r2SCAN with HSE06 band edges run on BaZnF4 (Cmc21, no. 36), interstitial H, in the growth regime where the defect forms most readily finished: formation energy in the +1 charge state with the Fermi level at the valence band maximum = -2.83 eV, formation energy in the -1 charge state with the Fermi level at the valence band maximum = 6.84 eV
r2SCAN+rVV10 run on Sr2ScGaTe5 (Cmc21), (010) surface, ending in ScTe over Te finished: computed E_g,surf = 0.68 eV
r²SCAN run on antiperovskite Ca3GeN (110) surface, outermost layer a half-occupied layer of Ca, subsurface CaGeN finished: work function = 2.33 eV
r2SCAN+rVV10 with HSE06 band edges run on Sm3Au3Bi4 (I-43d, no. 220), Sm vacancy defect (remark: 4f levels left out) finished: ε(0/-) − E_v = 0.15 eV, E_c − ε(0/-) = 0.62 eV, ε(-/3-) − E_v = 0.31 eV, E_c − ε(-/3-) = 0.46 eV
HSE06 run on K4CdCl6 (10-11) surface (R-3c, no. 167), outermost layer Cl, subsurface 2 K, from the bulk band edges finished: ionization energy = 6.80 eV
r2SCAN with HSE06 band edges run on ZnPt3O6 (Cmmm, no. 65), F substituting for O, 4j site at (0, 0.15, 0.5) (remark: further charges may be stable) finished: E_ZPL (electron capture, initial charge +1) = 0.66 eV, Franck–Condon relaxation energy on electron trapping by the +1 charge state = 0.30 eV, avg. phonon energy (e⁻ capture at q = +1) = 26 meV, Huang–Rhys factor (lower bound) for electron capture in the +1 charge state = 11.7, classical electron capture barrier for charge state +1 = 0.11 eV, peak photon energy emitted if electron capture by the +1 charge state is radiative = 0.36 eV
r2SCAN with HSE06 band edges run on Ge3Si13 (P1, no. 1), P substituting for Ge, 1a site at (0, 0, 0) (remark: further charges may be stable) finished: ε(+/0) − E_v = 1.08 eV, E_c − ε(+/0) = 0.03 eV
HSE06 run on C6H5K2NaO7 (P-1), H vacancy, site 2i at 0.28 0.7 0.89 (remark: further charges may be stable) finished: ε(+/0) − E_v = 2.84 eV, E_c − ε(+/0) = 3.40 eV, ε(0/-) − E_v = 3.40 eV, E_c − ε(0/-) = 2.84 eV
DD-RSH-CAM run on CaBi2O4 (C2/c, no. 15), Sn substituting for Bi, at (0.08, 0.26, 0.99), Wyckoff 8f finished: ε(+/0) − E_v = 2.45 eV, E_c − ε(+/0) = 2.12 eV, ε(0/-) − E_v = 2.67 eV, E_c − ε(0/-) = 1.91 eV
r²SCAN run on Cr2Te3 (10-11) surface (P-31c, no. 163), outermost layer a half-occupied layer of Cr, subsurface Te finished: surface formation energy = 0.65 J m⁻²
r2SCAN+U+rVV10 run on LiMnI3 (C2/m, no. 12) finished: formation energy per atom = -1.00 eV per atom
r2SCAN+rVV10 with HSE06 band edges run on PdGeO4 (C2/m), O vacancy, site 4i at 0.11 0 0.38, in equilibrium with the phases into which the crystal would decompose (remark: further charges may be stable) finished: formation energy with the Fermi level at midgap = 2.14 eV